DFT results

formula  space group  method  result
CuIn3Sb2S2  P-4m2, No. 115  SevenNet-l3i5 (machine-learned potential)  isotropic shear modulus μ (Hill approximation) 14.67 GPa; E_VRH 40.08 GPa; single-crystal elastic constant C11 74.73 GPa; single-crystal elastic constant C12 37.34 GPa; single-crystal elastic constant C13 43.34 GPa; single-crystal elastic constant C33 54.93 GPa
Cs4I3F  Pm-3m  GGA-PBEsol  isotropic shear modulus μ (Hill approximation) 5.01 GPa; E_VRH 13.01 GPa; maximum zone-centre phonon frequency ω_max of the modelled cell 81.38 cm-1; polycrystalline Poisson's ratio ν (Hill average) 0.300; polycrystalline P-wave velocity 2.159 km s⁻¹; transverse elastic wave velocity in the polycrystal 1.155 km s⁻¹
Pt7Ni  Fm-3m, No. 225  PET-OMat-S (machine-learned potential)  isotropic shear modulus μ (Hill approximation) 54.34 GPa; E_VRH 150.7 GPa; single-crystal elastic constant C11 268.4 GPa; single-crystal elastic constant C12 198.3 GPa; single-crystal elastic constant C44 72.89 GPa; polycrystalline Poisson's ratio ν (Hill average) 0.387
K2NbBiO6  Fm-3m, No. 225  PET-OMAD-S (machine-learned potential)  isotropic shear modulus μ (Hill approximation) 91.13 GPa; E_VRH 224.2 GPa; single-crystal elastic constant C11 314.5 GPa; single-crystal elastic constant C12 50.49 GPa; single-crystal elastic constant C44 70.84 GPa; polycrystalline Poisson's ratio ν (Hill average) 0.230